First-principles data

We ran LDA on In3GaTe2SeS (#8) (remark: doubtful: it includes the strain energy of another functional's geometry) and found that its mixing energy relative to In4Te2SeS and Ga4Te2SeS in the Cm structure is -3.050 meV/atom.